Computed values

Calculations on Sc3WB7 [Cmcm] with r2SCAN yield an elastic shear modulus of 189 GPa, an E of 433 GPa, a ν of 0.15, a theoretical density of 5.72 g/cm3, a hydrostatic bulk modulus of 203 GPa and an elastic anisotropy index Aᵁ of 0.15.